Computed values

[PBEsol + defect scattering theory] Rh [Fm-3m], Ta_Rh: specific residual resistivity (dilute limit) = 2.40 μΩ cm per at.%
[ωB97M-V//r²SCAN+rVV10] aniline adsorbed on bare Cu2O(111), coverage 0.81 per nm², intact: adsorbate binding energy Eb (more negative = stronger binding) = -1.99 eV
[scalar-relativistic CCSD(T)] isolated neutral Li–V diatomic system, for the lowest-energy unrestricted determinant found (remark: less sure, as one determinant describes the pair poorly; unlike r2SCAN's): excess of α over β electrons at an interatomic distance of 1.6 Å = 4
[r²SCAN on r²SCAN+rVV10 geometries] hydrogenated amorphous silicon carbon nitride (SiCN:H) with 39 at.% H (model composition Si₃₆N₂₂C₂₈H₅₄), one Kr atom, bottleneck geometry for a single cell: centre to nearest atom of the empty glass 2 Å, shortest guest–glass separation Kr···H 2.26 Å (remark: not checked against measurements; the glass is a bond-switching model): permeation energy barrier ΔE_perm (top of the easiest pathway through the glass, with the free gas as zero) = 1.20 eV, bottleneck energy of the easiest diffusion path through the glass, relative to the most stable site = 0.95 eV
[HSE06 on r²SCAN geometries] As-doped 4H-SiC (P6₃mc, 1.0×10²¹ cm⁻³, 2.08% of Si sites substituted), periodically repeated neutral dopants, k site coordinated by 4 C, r2SCAN lattice constants of the pristine host, site symmetry 3m, no SOC (remark: this method missed its lab check; another form is close in energy, and other methods may prefer it): theoretical Δ(EC − EV) of the pristine host with the same density n of jellium-compensated electrons = -0.034 eV, optical effective mass of the undoped host with the same number of electrons added in a jellium background = 0.416 m₀, unscreened plasma frequency of the undoped host with the same number of electrons in a jellium background = 1.83 eV
[r²SCAN+rVV10] clean cobalt (0001) surface, reaction [C6H5N]H* + CoCp2 → [C6H5N]Co(C5H5)* + CpH (CoCp2 = bis(cyclopentadienyl)cobalt) at a full inhibitor layer of aniline (bound by aniline → C6H6N* + ½ H2; 2.0 per nm²), lateral cell area: 1.47 nm² (remark: a spectator ligand has slipped on or left its metal): reacting H-C distance at the transition state = 1.09 Å, reacting Co-N distance at the transition state = 2.40 Å, reacting N-H distance at the transition state = 2.66 Å, reacting Co-C distance at the transition state, shortest of 5 = 1.97 Å, TS Co–C distance (reacting, longest of 5) = 2.55 Å
[r²SCAN + Boltzmann transport with a constant relaxation time] Mg5Tl2 [Ibam], r2SCAN structure, axes c < a < b (remark: this method missed its lab check on Hall coefficients for a constant mean free path): ordinary Hall coefficient R0 at 295 K in a weak field parallel to a (negative for electron-like carriers) = -1.55 ×10⁻¹⁰ m³/C, normal Hall coefficient at 295 K (low field along b, negative for n-type conduction) = -1.62 ×10⁻¹⁰ m³/C, ordinary weak-field Hall coefficient at 295 K with the field along the c axis (negative for electron-like carriers) = 1.17 ×10⁻¹⁰ m³/C, direction-averaged ordinary low-field Hall coefficient RH at 295 K (negative for electrons) = -0.667 ×10⁻¹⁰ m³/C
[PBEsol] W₅Si₃ [I4/mcm], substitutional C (C_W) in the off-centre configuration, tungsten site at Wyckoff position 4b (remark: not checked against measurements; may not be converged with the cell's size): formation energy relative to the most stable C site in the extreme W-rich limit, where a native defect has zero formation energy = 1.11 eV, formation energy relative to the most stable C site in the extreme Si-rich limit, where a native defect has zero formation energy = 0.00 eV, formation energy relative to the most stable C site, at the midpoint of the chemical potential range = 0.06 eV
[HSE06-D3(BJ)//r²SCAN+rVV10] otherwise bare β2(2×4)-reconstructed GaAs(001) surface, reaction Cl* → Cl(g) (desorption of a radical) at a surface As atom, a neighbouring As bears nothing, the dimer is a top one, 2.55 nm² cell (remark: not checked against measurements): desorption energy = 1.88 eV
[optB88-vdW//rev-vdW-DF2] reaction Al(CH3CH(CH2)CH3)2(CH2CHCH2)* → Al(CH3CH(CH2)CH3)2* + CH2CHCH2* on Al/Co-terminated CoAl(110) (remark: the same calculation in rev-vdW-DF2 missed its lab check; a bond is so stretched that an adsorbate may be little more than its pieces; the program warned about an electronic state; no saddle, as the path falls straight to the products): energy barrier of the proposed pathway from the adsorbed reactant = 0.07 eV
[LC-ωPBE-D3(BJ)/SMD//B3LYP-D4] the aqueous cleavage of the Si-C bond of Si(OH)3-C≡CH (a cluster model of a low-k film, as made or after a plasma) by HF, 3 further explicit waters, etchant at 1 mol/L, associative path (remark: this method missed its lab check): effective activation Gibbs energy at 25 °C (maximum rise above the lowest preceding minimum, reactants included) = 92.7 kJ/mol, log10 of the reaction rate per bond in 1/s from the Eyring equation at 25 °C with 1 M etchant = -3.4
[LAK + defect scattering theory] TiSi₂ [Cmcm], Al_Si, Si site, Wyckoff 4c, nearest neighbor Si, dNN = 2.51 Å (remark: not checked against measurements): isotropic average of the dilute-limit defect resistivity per at.% = 4.28 μΩ cm per at.%
[r²SCAN] C at the coincidence interface of Cu(111) with bcc Ta(110), one solute atom per 0.78 nm², matched at 14:10 surface cells, rotated by 10.2°, Ta strained by 3.1% and -2.7% (remark: not checked against measurements; an idealized interface, with no sites tried inside the Ta): minimum segregation energy over all sites, relative to an interstitial site in bulk Cu (negative if bound) = -3.35 eV
[optB88-vdW//rev-vdW-DF2] TaN [P-62m] (remark: not checked against measurements): harmonic formation enthalpy at 298 K relative to solid Ta and gaseous N₂ at 1 bar = -1.328 eV/atom
[r²SCAN] reduced-density amorphous InGaZnO₄ (ρ = 5.24 g cm⁻³), Zn atom (bonded to 3 O; 2.89 Å from the defect) at interstitial H (charge +1; as a hydroxyl; nearest metals Zn at 2.6 Å, In at 2.6 Å, In at 2.7 Å, Zn at 2.9 Å and Zn at 3.1 Å) (remark: such values missed their lab check; a learned potential made the glass): ⁶⁷Zn quadrupole coupling constant (C_Q) = 50.4 MHz, quadrupole asymmetry parameter η = 0.34
[B2GP-PLYP-D3(BJ)//ωB97X-D3(BJ)] gas-phase dissociation SiH2Ph → SiHPh + H (remark: not checked against measurements): 0 K bond dissociation energy = 2.74 eV
[ωB97M-V/SMD//B3LYP-D4 with no outer waters] aqueous conversion of [Si(C2O4)2(H2O)2] (octahedral, singlet, ligand bound by 4 carboxyl O) to [Si(C2HO4)(C2O4)(OH)(H2O)2] (octahedral, singlet, ligand bound by 3 carboxyl O, protonated at carboxyl O), balanced by liquid water; ligand, in any protonation state: oxalate (remark: not checked against measurements): standard Gibbs free energy change at 25 °C = 19.5 kJ/mol
[HSE06] O-deficient site (V_O) with added H close to the a-HfO₂/a-In₂O₃ interface, within non-crystalline In₂O₃, 0.6 Å from interface no. 1 (remark: one site in one model; the passivant doesn't stay bonded at the defect; this method missed its lab check): isotropic 115In hyperfine parameter at the most spin-polarized atom in charge state +2 = 2153.3 MHz
[DD-r²SCAN] 4H-SiC [P63mc], interstitial Si, net spin 0 μB at charge +4 and 1 μB at charge +3, in a metastable form at charge +4 (remark: one charge is never the lowest (negative U); an unsure charge correction): mass-weighted atomic displacement between the relaxed +4 and +3 charge states = 1.06 amu^½ Å, maximum displacement of any atom between the q = +4 and q = +3 geometries = 0.12 Å
[LAK ΔSCF on r²SCAN geometries] a-GaZnO (Ga:Zn = 5:1), O atom (neighbours Ga at 1.83 Å (which has 4 O), Ga at 1.90 Å (3 O), Zn at 1.99 Å (4 O); 3.01 Å from the defect) at an O vacancy (charge 0; the missing O was bonded to 2 Ga and 1 Zn; nearest metals Ga at 1.6 Å, Ga at 1.8 Å, Zn at 2.5 Å, Ga at 3.0 Å and Ga at 3.3 Å) (remark: not checked against measurements; a learned potential made the glass): core-electron binding energy shift ΔCEBE of O 1s from the O mean in the defect-free film = -0.61 eV
[r²SCAN + a Boltzmann size-effect model] MgIn [P4/mmm], (101) top surface, current in that plane and perpendicular to [010], single crystal with fully diffuse surfaces (remark: not checked against measurements; its bulk resistivity comes from a calculation that missed its lab check): electrical resistivity as a 5 nm thin film at 295 K = 13.5 micro-ohm cm, electrical resistivity as a 10 nm thin film at 295 K = 9.91 micro-ohm cm, electrical resistivity as a 20 nm thin film at 295 K = 7.88 micro-ohm cm
[optB88-vdW//rev-vdW-DF2] BH3 adsorbed on Ir(111) (remark: the same calculation in rev-vdW-DF2 missed its lab check on binding energies): adsorption Gibbs free energy ΔG_ads(T, p) at T = 200 °C and p = 10 Pa, harmonic approximation = -1.36 eV, adsorption Gibbs free energy ΔG_ads(T, p) at T = 300 °C and p = 10 Pa, harmonic approximation = -1.11 eV, adsorption Gibbs free energy ΔG_ads(T, p) at T = 400 °C and p = 10 Pa, harmonic approximation = -0.86 eV
[r²SCAN] Σ83 (119)[1-10] symmetric tilt grain boundary in fluorite CoSi2 (remark: not checked against measurements; a lower structure may exist): specific grain boundary energy = 1.138 J/m², ΔV/A = 0.22 Å
[HSE06] monoclinic HfO₂ [P2₁/c], Auᵢ, charge 0, spin 1/2, about C1 symmetry, nucleus: Hf with 7 O at 2.03 to 2.29 Å, 4.39 Å from the atom with the most spin (remark: hardly checked against measurements for such a metal; this charge is never the stable one; the isotropic part lacks core polarization): principal component of A(¹⁷⁷Hf) with the smallest absolute value = 27.0 MHz, ¹⁷⁷Hf HFC principal value Aii (second largest in magnitude) = 27.6 MHz, largest-magnitude principal value of the ¹⁷⁷Hf hyperfine tensor = 31.8 MHz